Crystal  Space group  Case  Theory  a-axis ρ₀λ figure of merit in the constant-mean-free-path approximation [×10⁻¹⁶ Ω m²]  Product of bulk resistivity and electron mean free path for current along c, with constant mean free path [×10⁻¹⁶ Ω m²]  ρλ product (constant mean free path, from the direction-averaged conductivity) [×10⁻¹⁶ Ω m²]
CaPt$_2$Ge$_2$  P4/nmm  r2SCAN-relaxed structure  r2SCAN + SOC  10.3  104  14.7
YNi$_2$Ge$_2$  I4/mmm  r2SCAN-relaxed structure  r2SCAN  12.4  9.40  11.2